Simulation summary

amorphous In-Ga-Zn-O (In:Ga:Zn = 4:1:1), Ga atom (bonded to 5 O at 1.86 to 2.13 Å) (the higher in coupling of 2 such), quenched sample no. 4, free of defects / LAK on r2SCAN geometries (remark: such values missed their lab check; a learned potential made the glass; the sign means little, as η is near 1) / C_Q (e²qQ/h) of ⁷¹Ga 9.3 MHz